First-principles data

isolated Mn adatom at the A-type step (square microfacet) of Ru(0001) | transition-state theory on r2SCAN+rVV10 with PBEsol's prefactor (remark: this method missed its lab check on barriers; the program warned about an electronic state; the slab's magnetism may be an artefact; the prefactor is assumed, and may be tenfold off) | step-edge exchange rate per path for adatom descent at 25 °C 0.014 s⁻¹ | step-edge exchange rate per path for adatom descent at 100 °C 10 s⁻¹ | step-edge exchange rate per path for adatom descent at 250 °C 19000 s⁻¹ | step-edge exchange rate per path for adatom descent at 400 °C 1.2e+06 s⁻¹
gaseous V(NMe2)3, name: tris(dimethylamido)vanadium | binary-encounter-Bethe (BEB) theory on Hartree-Fock orbitals with an ωB97M-V threshold (remark: not checked against measurements) | electron-impact TICS at 8 eV 0.133 Å²
loss of H⁺ and 2 H2O from [Cd(C3H2O4)(H2O)6] to form [Cd(C3H2O4)(OH)(H2O)3]⁻ in water, ligand, in any protonation state: malonate | LC-ωPBE-D3(BJ)/SMD//B3LYP-D4 with no outer waters and a literature proton hydration energy (remark: the same calculation in ωB97M-V/SMD missed its lab check; the method's mean absolute error on like measurements is 4.1 log units) | pK_a at 25 °C 10.0
Zn_Hf near the a-HfO2/a-InGaZn4O7 interface, distance to interface 2 = 1.1 Å, in a-HfO2, O coordination number 6 | HSE06 (remark: one site in one model) | total spin magnetization in charge state -1 1 Bohr magnetons | nearest-neighbour distance of the Zn atom (Zn–O), q = -1 1.902 Å | IAO charge on the zinc atom (q = -1) 1.50 e | largest atomic Hirshfeld spin population, on O, charge state -1 0.65 Bohr magnetons
initially bare α-quartz SiO2(0001), closed by siloxane bridges, after replacing 2.8 O per nm² by S, surface unit cell of 1.44 nm² | r2SCAN+rVV10 | Q_Bader (mean) of added S bound to 2 Si -1.41 e | mean S-Si bond distance for added S coordinated to 2 Si 2.131 Å
surface reaction SiH2I2* → SiHI2* + H* over NiSi(111) (Ni/Si termination) at an iPr-dad coverage of 0.6 per nm², 1.54 nm² cell, iPr-dad: 1,4-diisopropyl-1,4-diazabutadiene | optB88-vdW//rev-vdW-DF2 (remark: the same calculation in rev-vdW-DF2 missed its lab check on clean surfaces' barriers; a lower path, on which other bonds change too, may exist; further bonds break past the saddle) | activation energy of the reverse reaction from the separately adsorbed products 1.44 eV | ETS relative to the gas-phase reactant -0.72 eV
Pca2₁ Hf0.5Zr0.5O2 with Sc on 9.38% and P on 9.38% of the cation sites, no applied stress, one quasirandom Hf13Zr13Sc3P3O64 supercell, lowest-energy route found for polarity inversion of 32 f.u., path unconstrained | PBEsol (remark: not checked against measurements; may be too low) | polarization reversal barrier 67.5 meV per formula unit
polar orthorhombic Pca21 phase of HfO2 with selenium on 1.56% of the anion sites, lowest unconstrained ferroelectric switching pathway identified for 32 f.u., Hf32O63Se supercell, zero external stress | r2SCAN+rVV10 (remark: not checked against measurements) | polarization reversal barrier 44.9 meV per formula unit
amorphous In-Ga oxide (In:Ga = 2:1), O atom (bonded to 1 In and 3 Ga; to 1 In and 2 Ga without the defect; 3.77 Å from the defect) at an O vacancy (charge +2; the missing O was bonded to 2 In and 2 Ga; nearest metals In at 1.8 Å, Ga at 2.1 Å, In at 2.2 Å, Ga at 2.6 Å and Ga at 3.4 Å) | LAK on r2SCAN geometries (remark: such values missed their lab check; a learned potential made the glass; includes a lasting rearrangement of the glass) | nuclear quadrupole coupling constant C_Q of ¹⁷O 2.77 MHz
zinc-blende ZnS(110) with one H2S per top-layer Zn, one third dissociated to SH + H, surface Zn atom (bonded to 3 S, and to Cl of the adsorbate; 2.1 Å below the adsorbate-free surface's top heavy atom) beside reacted HfCl4 (turned into Cl4H2HfS (with H2S from the slab, on S and Zn)), surface coverage 0.82 nm⁻² | HSE06 ΔSCF on r2SCAN+rVV10 geometries (remark: its lab check passed, but had no case like this; the surface is metastable, as it has a lower form; other products may be lower) | Zn 2p3/2 relative binding energy (substrate line set to zero) 0.05 eV
ferroelectric orthorhombic HfO2, Al–N complex (Al_Hf–N_O), charge +1, spin 1/2, on the O site with 3 Hf at a mean 2.10 Å, about C1 symmetry, nucleus: Hf with 7 O at 2.09 to 2.29 Å, 3.12 Å from the atom with the most spin | HSE06 (remark: the electron may be partly the host's own; the isotropic part lacks core polarization) | Hf-177 isotropic HFCC 23.6 MHz | ¹⁷⁷Hf dipolar HFC A_dip (A∥ = A_iso + 2A_dip) 2.11 MHz
aluminum nitride AlN, B–S complex (B_Al–S_N), charge 0, spin 1/2, about Cs symmetry, nucleus: S with 3 Al at 2.18 to 2.21 Å, part of the defect, 2.52 Å from the atom with the most spin | HSE06 (remark: this charge is never the stable one) | quadrupole coupling constant (QCC) eQV_zz/h for sulfur-33 6.54 MHz | asymmetry of the EFG tensor 0.24 | net unpaired spin inside the atomic Voronoi polyhedron 0.015 electrons | Np↑ − Np↓ in the atom's PAW sphere -0.001 electrons | d-orbital spin population in the atom's PAW sphere 0.004 electrons
zinc oxide ZnO, Li–N complex (Li_Zn–N_O), charge -1, spin 1/2, about C3v symmetry, nucleus: O with 4 Zn at 1.96 to 2.02 Å, 3.07 Å from the atom with the most spin, mean of 3 alike | DD-PBE0 on HSE06 geometries | isotropic ¹⁷O hyperfine constant A_iso -11.9 MHz | electron–nuclear dipolar coupling constant T for ¹⁷O (A∥ = A_iso + 2T) -4.07 MHz | eQV_zz/h at the ¹⁷O nucleus 0.42 MHz | net unpaired spin inside the atomic Voronoi polyhedron 0.021 electrons
glassy HfOF2, reaction Hf(PMe3)2* + 4 F* → Hf vacancy + HfF4(PMe3)2(g) at a top Hf atom (originally bonded to 6 F), surface unit cell of 1.39 nm² | HSE06-D3(BJ)//r2SCAN+rVV10 (remark: not checked against measurements; a state may be metastable; one site of one small amorphous model) | energy to desorb the etch product 3.35 eV
Pt adsorbed on free-standing monolayer 1T-ZrS2 | r2SCAN+rVV10 | most stable charge state for EF at midgap 0.00 e
[VO(NH3)(OH)(H2O)3]+ in aqueous media, distorted octahedral geometry, doublet spin state | B3LYP-D4/C-PCM with no outer waters | vanadium–nitrogen bond distance for the ammine ligand 2.115 Å | V–oxo bond length 1.599 Å | V–O(hydroxo) bond length 1.871 Å | shortest V–Ow bond distance 2.105 Å | longest V–O(aqua) distance 2.303 Å
Mo in place of one Ta atom 0.9 Å below the N-terminated ε-TaN(10-11) surface | r2SCAN+rVV10 on rescaled rev-vdW-DF2 geometries (remark: the same calculation in rev-vdW-DF2 missed its lab check on pure metals) | energy to replace one tantalum atom with molybdenum using the elemental solids as reservoirs 1.37 eV | segregation energy E_seg with respect to the same type of site at a depth of 3.3 Å (negative if this site is favoured) 0.03 eV
cadmium telluride CdTe, Br-for-Te substitution | r2SCAN+rVV10 with HSE06 band edges (remark: this method missed its lab check) | highest thermodynamically stable charge state 1 e | lower limit of the stable charge states 0.00 e
a free-standing (011) film of 8 cation layers cut from monoclinic (P21/c) Hf0.5Zr0.5O2, Hf and Zr in alternate planes, with 1 HCl taken up on each face per 38 Å² cell | r2SCAN+rVV10 (remark: not checked against measurements; sensitive to the arrangement of H) | mean bond length of Cl bound to 1 cation (at the face with the lower vacuum level) 2.38 Å | mean Bader charge of Cl bound to 1 cation (at the face with the lower vacuum level) -0.68 e | ⟨M–O⟩ bond length of 3-coordinated O at the lower-vacuum-level termination 2.10 Å | average Bader charge QB of oxygen with 3 neighbouring cations at the face where the vacuum level is lower -1.31 e | mean d(cation–OH) for OH bonded to 2 cations on the face with lower E_vac 2.17 Å | avg. Bader charge of 2-fold cation-coordinated OH on the slab face with lower E_vac -0.68 e
beta-Si3N4, O–H complex (O_N–H_i), on N bonded to 3 Si at 1.74 Å on average, magnetization 0 μB per cell at charge -2 and 1 μB per cell at charge -3, not the lowest-energy form at charge -2 | r2SCAN (remark: it has rearranged away from the named sites; one charge is never the lowest (negative U); the pair isn't bound at some charges; such energies were too low in their lab check) | optical ionization energy (vertical) for electron detrapping from charge -3 1.40 eV | classical (Franck-Condon) emission energy for radiative hole capture at charge -3 3.59 eV
interstitial-type O defect near the boundary of non-crystalline HfO2 on non-crystalline In2O3, distance to interface 1 = 2.5 Å, in a-HfO2, local coordination 2 Hf + 1 O at q = +2, 3 Hf at q = -2 | HISS (remark: one site in one model; includes a wider rearrangement of the stack; the defect moves or rebonds away from this site; not converged with the cell's size; its depth differs with its charge; the same calculation in HSE06 missed its lab check) | thermodynamic transition level ε(+2/-2) relative to the valence band maximum of amorphous In2O3 1.42 eV
GaN with dual cation substitution by Li (12.5%) and Si (25%) in the layered-hexagonal (h-BN-type) phase, layers held planar, zero external stress, random alloy modelled by one Ga30Si12Li6N48 SQS | LDA (remark: not checked against measurements) | energy referenced to the wurtzite polymorph 390.0 meV per formula unit
the reaction N2H4* → 2 NH2* on Mo(321) precovered with 1.8 acac per nm², 1.67 nm² cell, acac: acetylacetonate | harmonic transition-state theory on optB88-vdW//rev-vdW-DF2 (remark: the same calculation in rev-vdW-DF2 missed its lab check on clean surfaces' barriers; the layer has a lower arrangement that the search missed) | log10 k_fwd (s⁻¹) at 200 °C 13.0 | log10 k_fwd (s⁻¹) at 300 °C 13.1 | log10 k_fwd (s⁻¹) at 400 °C 13.1 | lg(k_rev/s⁻¹) at 300 °C, site-normalised, unit coverages -18.9
ruthenium silicide RuSi (space group #221), Cr-for-Ru substitution | PBEsol on r2SCAN geometries (remark: not checked against measurements; may not be converged with the cell's size) | solution energy of Cr relative to bulk Cr and bulk Ru 0.77 eV